Calculated properties

* α-cristobalite SiO2(101) with 4.9 NH2 per nm², etch step (*O)3Si(NH2) + HF(g) + HF(g) → (*O)2SiF(NH2) + *OH + HF(g) (HF breaking the Si-O back bond, with a second HF as the proton's relay), 1.63 nm² cell: HSE06-D3(BJ)//r2SCAN+rVV10 with a ωB97M-V cluster correction (remark: r2SCAN+rVV10 missed its lab check on barriers; a higher saddle may lie on the way; the surface is metastable, as it has a lower form) activation barrier relative to the adsorbed reactants 1.57 eV, energy of the transition state with respect to the infinitely separated reactants 0.24 eV, reverse barrier from the adsorbed products 0.38 eV